When wurtzite ZnSe [P63mc] (-3% biaxial strain in the (10-10) plane) is calculated with HISS, the computed band gap is 2.98 eV. In the lab, unstrained ZnSe (wurtzite, P63mc) shows a band gap of 2.8 eV.
We ran HSE06 on rhombohedral CaGe8Mg3 [R-3m, No. 166] and found that its computed band gap is 0.00 eV.
We ran BLYP on monoclinic O6SrW2 [C2/m, No. 12] (-1% (001) biaxial strain) and found that its computed band gap is 1.36 eV.
When rhombohedral Se4SnTeZn4 [R3m, No. 160] is calculated with HSE06, the computed band gap is 1.47 eV.
We ran HSE06 on trigonal HgS4Zn3 [P3m1, No. 156] and found that its computed band gap is 1.93 eV.
We ran HSE06 on tetragonal C4HfSi3 [P-4m2, No. 115] and found that its computed band gap is 1.41 eV.
We ran rVV10 on trigonal BeS [P-3m1, No. 164] and found that its computed band gap is 3.54 eV. Experimentally, BeS (F-43m) has a band gap of 5.5 eV.
We ran r2SCAN+D3(BJ) on 1T-S2Ti (under +1.2% shear between [1-100] and [11-20]) (remark: doubtful: the gap is so narrow that the bands may be crossed or inverted) and found that its computed band gap is 0.06 eV. When unstrained S2Ti (CdI2 type, P-3m1) is measured, the band gap is 0.3 eV (single crystal).